{"formula": "As₂Se₂S", "sg": "R3̄m", "xc": "r2SCAN+rVV10", "electron mass (in the ab plane) [m_e]": 0.14, "electron mass (along c) [m_e]": 0.50}
{"formula": "Fr3Co2Cl8", "sg": "R-3m", "xc": "r2SCAN+U+rVV10", "field gradient Vzz (Co) [×10²¹ V/m²]": 7.86, "field gradient's asymmetry (Co)": 0.10, "quadrupole coupling size (Co) [MHz]": 79.9, "highest NQR line (Co) [MHz]": 17.1}
{"formula": "Cu₂La₃", "sg": "P4/mbm", "xc": "r2SCAN", "mean Bader charge (La) [e]": 0.83, "mean Bader charge (Cu) [e]": -1.25}
{"formula": "Mn₂Na₂GeS₆", "sg": "C2/m", "xc": "HSE06", "theoretical band gap [eV]": 1.82}
{"formula": "CoTi₃Te", "sg": "P2₁/m", "xc": "r2SCAN", "site moments (Co) [μB]": -0.14}
{"formula": "FeCoS₃", "sg": "Cmc2₁", "xc": "r2SCAN", "formation energy [eV per atom]": -0.42}
{"formula": "AuLi₃", "sg": "Fm3̄m", "xc": "r2SCAN", "colour CIELAB (L*)": 96, "colour CIELAB (a*)": 0.00, "colour CIELAB (b*)": 2, "colour CIELAB (C*)": 2}
{"formula": "GaPdNi", "sg": "Cm", "xc": "r2SCAN", "colour CIELAB (L*)": 81, "colour CIELAB (a*)": 1, "colour CIELAB (b*)": 6, "colour CIELAB (C*)": 6}